Simulation summary

[MACE-MPA-0 (machine-learned potential)] tantalum titanium silicide (TaTiSi) (space group P4/mbm): bulk modulus B = 179 GPa
[PET-MAD-S 1.6 (machine-learned potential)] Ba-Pd-Ag-In compound BaPdAg2In4 (space group R-3m): bulk modulus B = 53 GPa
[PBEsol] ordered Mg0.6Zn0.4 (space group Immm): bulk modulus B = 51 GPa
[PET-OMAD-S (machine-learned potential)] Cd3SSeTe (space group P63mc): bulk modulus B = 49 GPa
[PET-OMat-S (machine-learned potential)] Ru4Pd2Ni2Si7Ge (space group Cm): bulk modulus B = 170 GPa
[PBEsol] copper tin bismuth selenide (CuSnBiSe3) (space group P21/m): bulk modulus B = 40 GPa
[PET-OMAD-S (machine-learned potential)] Ta8Ga2AlGeC4 (space group Imm2): bulk modulus B = 187 GPa
[LDA] V-Co-Os compound V4CoOs3 (space group Im-3m): bulk modulus B = 306 GPa
[SevenNet-0 (machine-learned potential)] MgHg2S3 (space group Cmc21): bulk modulus B = 49 GPa
[PBEsol] tungsten boride (W3B2) (space group P4/mbm): bulk modulus B = 351 GPa
[MACE-MPA-0 (machine-learned potential)] K8Au4P2BiSb (space group Imm2): bulk modulus B = 21 GPa
[PET-OMat-S+D3(BJ) (machine-learned potential)] tantalum chromium oxide (Ta2Cr2O11) (space group R-3m): bulk modulus B = 40 GPa
[MACE-MPA-0 (machine-learned potential)] nickel gallium phosphide (Ni7GaP2) (space group I4/mmm): bulk modulus B = 183 GPa
[MACE-MPA-0 (machine-learned potential)] Fe-Co-Ni compound Fe3Co3Ni2 (space group R-3m): bulk modulus B = 162 GPa
[PBEsol] Sr-Rh-Sn compound SrRh2Sn2 (space group P4/nmm): bulk modulus B = 102 GPa
[PET-MAD-S 1.6 (machine-learned potential)] K2TeIBr3 (space group Fmm2): bulk modulus B = 11 GPa